Computed values

gaseous B(CF3)Cl, name: chloro(trifluoromethyl)boron; ωB97M-V//ωB97X-D3(BJ) (remark: not checked against measurements); AIE 8.04 eV
clean Mo(110), reaction Mo(C6H6)2 → C12H11Mo* + H* (by C-H scission) at a full inhibitor layer of (dimethylamino)trimethylsilane (bound by SiMe3(NMe2) → SiC5H14N* + ½ H2; 2.0 per nm²), less one molecule per cell,, 1.54 nm² cell, gas at 10 Pa; transition-state theory on rev-vdW-DF2//r2SCAN+rVV10 (remark: not checked against measurements; a structure isn't fully relaxed; with estimated vibrations); log10(net TOF / s⁻¹) at 150 °C, without competing reactions 4.2; log10(net TOF / s⁻¹) at 250 °C, without competing reactions 4.2; log10(net TOF / s⁻¹) at 350 °C, without competing reactions 4.1
gas-phase dissociative ionization e⁻ + BH2(tBu) → BH2⁺ + tBu + 2 e⁻; B2GP-PLYP-D3(BJ)//ωB97X-D3(BJ) (remark: not checked against measurements); reaction threshold energy from thermochemistry at 0 K 12.18 eV
a-InZnO (In:Zn = 1:3), Zn atom (bonded to 4 O; 3.58 Å from the defect) (the higher in coupling of 2 such) at interstitial H (charge -1; as H on metal; nearest metals Zn at 1.7 Å, Zn at 1.7 Å, Zn at 2.6 Å, Zn at 2.6 Å and Zn at 2.7 Å); HSE06 on r2SCAN geometries (remark: such values missed their lab check; a learned potential made the glass; usually not the lowest form at this charge); ⁶⁷Zn quadrupolar coupling constant C_Q -15.1 MHz